{"compound": "In2Ga2P3As", "space_group": "Pm", "system": "neutral In-on-Ga antisite (site 2 of 4), 32-atom cell, from the pure elements", "method": "PBEsol", "formation energy [eV]": 0.4}
{"compound": "Mg4ZnSe5", "space_group": "R3m", "method": "PBEsol", "mean electron effective mass [m_e]": 0.16}
{"compound": "MnFe4Co", "space_group": "P3m1", "system": "neutral Mn-on-Co antisite, 54-atom cell, from the pure elements", "method": "PBEsol", "formation energy [eV]": -0.4}
{"compound": "HfSeH2", "space_group": "R-3m", "system": "neutral point defect v(H) (10-fold site), supercell of 32 atoms", "method": "HSE06+D3(BJ)", "theoretical widest gap near the Fermi level [eV]": 0.340, "theoretical gap between filled and empty levels [eV]": 0.000}
{"compound": "Ta4AlC3", "space_group": "P63/mmc", "method": "PBEsol", "density of states within about 0.4 eV of the Fermi level [states/eV per atom]": 0.303}
{"compound": "CaMgMo2O8", "space_group": "P422", "method": "HSE03", "theoretical band gap [eV]": 3.9}
{"compound": "PdSeS", "space_group": "P3m1", "system": "Cl substituting for S, 1 in 9", "method": "r²SCAN+D3(BJ)", "substitution energy [eV]": -0.3}
{"compound": "Fe3Co4Ni5", "space_group": "P2/m", "method": "LDA", "density of states within about 0.4 eV of the Fermi level [states/eV per atom]": 0.979, "spin polarisation near the Fermi level [%]": -40.77, "largest spin moment on one atom [μB]": 2.642}